Calculated properties

H-terminated Si(100)-(2×1) with one H per dimer atom, reaction Si-H* + MoCl5 → Si-Cl* + MoHCl4 (ligand's swap with surface hydrogen), 1.18 nm² cell; transition-state theory on rev-vdW-DF2//r2SCAN+rVV10 (remark: not checked against measurements); lg(k/s⁻¹), adsorbed state → TS, at 300 °C: 6.6; lg(k/s⁻¹), adsorbed state → TS, at 400 °C: 7.4